Simulation summary

r²SCAN predicts that H_i in a-SnO$_2$ (q = -1, hydroxyl site: O coordinated by Sn (2.12 Å), Sn (2.13 Å), next O 2.65 Å away from H) (remark: a learned potential made the glass; this method's wavenumbers just missed their lab check) has a harmonic O-H stretching frequency of 3062 1/cm, an O-H bond length of 0.994 Å and a net atomic charge of H from Bader analysis of 0.48 e.